Simulation summary

1. LiBeSb [P63mc]: r²SCAN volumetric mass density 4.50 g cm⁻³, decomposition energy ΔE_d (compound minus competing phases) 15 meV atom⁻¹, atomisation energy per atom 2.97 eV atom⁻¹
2. vanadium osmium silicide V₃Os₅Si [P6̄]: r²SCAN volumetric mass density 15.31 g cm⁻³, decomposition energy ΔE_d (compound minus competing phases) 233 meV atom⁻¹, atomisation energy per atom 6.70 eV atom⁻¹, DOS(E_F) 0.69 per eV per atom
3. francium copper neptunium telluride FrCuNpTe₃ [P2₁/m]: r2SCAN+rVV10 volumetric mass density 6.76 g cm⁻³, decomposition energy ΔE_d (compound minus competing phases) 47 meV atom⁻¹, DOS(E_F) 0.35 per eV per atom
4. ScCr₂ intermetallic [I4₁22]: r²SCAN volumetric mass density 4.57 g cm⁻³, decomposition energy ΔE_d (compound minus competing phases) 136 meV atom⁻¹, atomisation energy per atom 3.53 eV atom⁻¹, DOS(E_F) 0.83 per eV per atom